Calculations on P4/mbm Hf3Si2(100) on P-4m2 Ga2AsP(001) [zincblende (100)] with r2SCAN+rVV10 with HSE06 band edges (remark: this method failed a lab check: a barrier's change between two metals on one substrate) yield an n-SBH of 1.07 eV and a p-SBH of 0.69 eV.

Calculations on rhombohedral AlF3 (11-20)/hexagonal Ru (10-10) with r2SCAN+rVV10 (remark: an idealized interface; this method failed its lab check) yield an inverse interface capacitance (electronic response only) of -0.3 m²/F and an additional equivalent oxide thickness (EOT) with clamped ions of -0.1 angstrom.

With r2SCAN+rVV10, we obtain for rhombohedral InBO3 (10-14)/SiO2 (001) (P41212) a minimum interfacial distance of 1.56 angstrom.

With dielectric-dependent PBE0, we obtain for the a-Ba0.8Ta0.2O1.3/GaN interface (remark: a learned potential made the glass) a theoretical E_g of the dielectric of 4.750 eV.

With r2SCAN meta-GGA, we obtain for crystalline Pd3W on amorphous HfSiO4 with 4.5 O/nm² between them (remark: a learned potential made the glass) a workfunction of the detached gate metal of 5.814 eV and a work per unit area to separate the interface without relaxation of 1.318 J/m².

Calculations on the cubic InP (110)/cubic BAs (110) heterojunction with r2SCAN+rVV10 with HSE06 band edges yield a VBM of the film relative to the substrate of -0.89 eV and a CBM of the film relative to the substrate of -1.26 eV.

Calculations on cubic AuZn (100)/hexagonal CdS (11-20) with r2SCAN+rVV10 yield a minimum interfacial distance of 2.27 angstrom and an interface dipole potential step ΔV of -0.75 eV.

With r2SCAN meta-GGA, we obtain for the interface between Pt and 4H-SiC (000-1) a γ_int of -1.74 J/m².